DFT results

With HSE06 ΔSCF on r2SCAN+rVV10 geometries, we obtain for an O atom (in Cl3H2HfO3Ti; bonded to H, Hf and Ti) of the adsorbed product of the step Hf-O-H* + TiCl4 → Hf-O-TiCl3* + HCl (earlier: HfCl4 binds at O-H and loses Cl as HCl, then H2O replaces the grafted group's Cl with OH, releasing HCl (three times)) on α-cristobalite SiO2(101) with 4.9 single silanols per nm² (coverage 0.61 per nm²) (remark: its lab check passed, but had no case like this; the product may have lower forms) a binding energy E_b of the oxygen 1s level with respect to the vacuum level of the surface without adsorbates (calibrated to one measured line) of 538.29 eV and an O 1s binding energy shift relative to the substrate peak of 0.34 eV.
Calculations on a surface O atom (bonded to Hf, and to Hf of the adsorbate; accepting an H bond from O; level with the adsorbate-free surface's top heavy atom) beside the adsorbed product of the step O-Hf(NEtMe)3* + O3 → O-Hf(NEtMe)2(NMeCHMe-OOOH)* (earlier: Hf(NEtMe)4 binds at O-H and loses NEtMe as HNEtMe) on OH-terminated m-HfO2(-111) (terminal OH: 2.3 nm⁻², bridging OH: 2.3 nm⁻²) (coverage = 0.76/nm2) with HSE06 ΔSCF on r2SCAN+rVV10 geometries (remark: its lab check passed, but had no case like this; the product may have lower forms) yield a binding energy E_b of the oxygen 1s level with respect to the vacuum level of the surface without adsorbates (calibrated to one measured line) of 535.07 eV and an O 1s binding energy shift relative to the substrate peak of -0.13 eV.
With HSE06 ΔSCF on r2SCAN+rVV10 geometries, we obtain for an O atom (in C2H4O; bonded to C, and to 2 Al of the surface) of reacted MeCHO (bonded to the surface, from which H2O came loose) on amorphous Al2O3 with 7.2 OH groups/nm² (coverage = 0.90/nm2) (remark: one small patch, and a learned potential made the glass; the surface is metastable, as it has a lower form; other products may be lower) a binding energy E_b of the oxygen 1s level with respect to the vacuum level of the surface without adsorbates (calibrated to one measured line) of 536.93 eV and an O 1s binding energy shift relative to the substrate peak of 0.94 eV.